RhIr2Mg3 in P4/mmm
functional: PBEsol
elastic modulus C33: 188.1 GPa
elastic modulus C44: 100.3 GPa
polycrystalline Poisson's ratio ν (Hill average): 0.310
longitudinal sound velocity vl (polycrystalline): 4.671 km s⁻¹
transverse elastic wave velocity in the polycrystal: 2.449 km s⁻¹
Debye characteristic temperature from elastic data: 333.3 K

Zn2Hg4Se5Te in P3m1, (10-10) biaxial strain, ε = +1%
functional: PET-MAD-S 1.6 (machine-learned potential)
volume per atom: 28.5 Å^3/atom

AgInSn in P2/m
functional: PBEsol
density of electronic states g(E) within roughly 0.2 eV on either side of the Fermi level: 0.362 states/eV per atom
polycrystalline shear modulus in the Voigt-Reuss-Hill approximation: 18.61 GPa
aggregate Young's modulus Y (VRH): 50.81 GPa
Drude ħω_p (rms average over x, y and z): 7.087 eV
direction-averaged resistivity scaling figure of merit (ρ0λ): 10.88 10⁻¹⁶ Ω m²
polycrystalline Poisson's ratio ν (Hill average): 0.365

VNiGa2 in P4/mmm
functional: PBEsol
density of electronic states g(E) within roughly 0.2 eV on either side of the Fermi level: 0.535 states/eV per atom
avg. Fermi velocity vF: 3.445 10⁵ m/s
polycrystalline shear modulus in the Voigt-Reuss-Hill approximation: 63.62 GPa
aggregate Young's modulus Y (VRH): 169.8 GPa
elastic modulus C11: 267.2 GPa
elastic modulus C12: 88.00 GPa

Ba2MgSb2 in P-3m1
functional: PBEsol
formation energy per atom: -0.67 eV per atom

Li5PTe in P4/mmm
functional: MACE-MPA-0 (machine-learned potential)
polycrystalline shear modulus in the Voigt-Reuss-Hill approximation: 27.07 GPa
aggregate Young's modulus Y (VRH): 66.24 GPa
elastic modulus C11: 88.94 GPa
elastic modulus C12: -1.10 GPa
elastic modulus C13: 28.78 GPa
elastic modulus C33: 69.79 GPa

RbCdSb in P63/mmc, using the CsCdSb cell parameters
functional: HSE06
theoretical band gap: 0.48 eV

Rb4HCl2Br in P2/m
functional: PBEsol0
theoretical band gap: 5.10 eV